H absorbed interstitially just beneath the RuAl(110) surface with Al/Ru termination, weakest-bound of 8 H_ads per cell (10.5 nm⁻²) taken to its lowest-energy H_sub site ≤ 2.15 Å deep, the rest remaining H_ads by rev-vdW-DF2 -> max. host atom displacement (combined effect of all H in the cell) 0.18 angstrom, energy needed to deform the host lattice to accommodate all H atoms in the cell 0.46 eV
organosilicate glass (SiCOH) with CH2 as a quarter of its bridges (modelled as Si32C16O48H32), reaction Si-C + H2S → Si-SH + H-C of one molecule with one Si-C bond, lowest found in a search over such bonds by rev-vdW-DF2 on r²SCAN+rVV10 geometries (remark: barely checked against measurements; the glass is a bond-switching model; probably about 0.2 eV too low, to judge by coupled cluster on molecules) -> transition state energy E_TS (referenced to the free gas and pristine glass) 1.74 eV
monoclinic gallium oxide, Si replacing O, Wyckoff position 4i, 3-fold coordinated by Ga at 1.87 Å on average, chemical potentials chosen to minimize the formation energy, μ_Si = -2.33 eV and μ_O = -3.37 eV referenced to the elements by r²SCAN with HSE06 band edges (remark: an unsure finite-size correction; not checked against measurements) -> formation energy E_f of the defect with charge +6 for a Fermi level at the top of the valence band -10.88 eV, formation energy for E_F in the middle of the band gap 1.71 eV
SiMe3Cl adsorbed on amorphous Ta2O5 with 4.7 OH per nm², coverage 0.79 per nm², reacted: split into SiC3H9 (on O) and Cl (unbound), 1 Si-Cl bond opened by rev-vdW-DF2//r²SCAN+rVV10 (remark: not checked against measurements; one small patch, and a learned potential made the glass; the surface is metastable, as it has a lower form; other products may be lower) -> reactive chemisorption energy, gas-phase reference (negative = exothermic) -1.39 eV
slab of Ge(100)-(2×1) with one SH and one H bonded to every dimer, SH lining one side of the row and H the other, etch step (*Ge)2(*GeH)Ge(SH) + HBr(g) → (*Ge)2(*GeH)GeBr + H2S(g) (HBr replacing SH), at the Ge initially bonded to S at 2.27 Å and to Ge at 2.45, 2.46 and 2.51 Å, breaking its 2.27 Å bond, 1.28 nm² cell by r²SCAN+rVV10 (remark: so low a frequency is only rough) -> lower limit of the transition-state imaginary vibrational frequency 53 cm-1
aqueous Si–Si bond cleavage in SiF3-SiH3 (a cluster model of silicon) by H2O with the assistance of H3PO4, 3 extra explicit H2O, [etchant] = 1 M, associative pathway by B3LYP-D4/C-PCM (remark: this method missed its lab check) -> free energy rise between the two structures that determine the ωB97M-V barrier (25 °C) 125.3 kJ mol⁻¹
amorphous InGaZnO4 bearing 6.9 OH groups per square nanometer, C atom (in C6H16HfN2; bonded to 2 H, N and C; one of 2 alike) of the adsorbed product of the step O-H* + O-Hf(NEtMe)3* → (O)2Hf(NEtMe)2* + HNEtMe (earlier: Hf(NEtMe)4 binds at O-H and loses NEtMe as HNEtMe), θ = 0.86 nm⁻² by r²SCAN ΔSCF on r²SCAN+rVV10 geometries (remark: not checked against measurements; one small patch, and a learned potential made the glass; the surface is metastable, as it has a lower form; the product may have lower forms) -> C 1s binding energy shift relative to C bonded to 2 H, N and C in gas-phase Hf(NEtMe)4 -0.22 eV, initial-state component of the C 1s CLS relative to C bonded to 2 H, N and C in gaseous TEMAH 0.74 eV, final-state (screening) contribution to the C 1s core-level shift relative to C bonded to 2 H, N and C in gaseous Hf(NEtMe)4 -0.96 eV
bare Si(100) in the p(2×2) buckled-dimer reconstruction, Ti atom (in C6H18N3Ti; bonded to 3 N, and to Si of the surface) of the adsorbed product of the step Ti(NMe2)4 → Ti(NMe2)3* + NMe2*, θ = 0.85 nm⁻² by PBEsol ΔSCF on r²SCAN+rVV10 geometries (remark: its lab check passed, but had no case like this; its calibration, in a metal, may not carry over; the product may have lower forms; less sure, as electrons probably drifted into a level that the hole pulls down; less sure for a transition metal in a compound) -> Ti 2p3/2 core-level binding energy (CLBE, from the surface's pre-adsorption vacuum level, aligned to one measured peak) 460.41 eV